DFT-HSE06 gives Ti2Ru3Al (space group P4/mmm) ((001) biaxial strain, ε = +2.4%) an atomic volume of 14 Å³ per atom.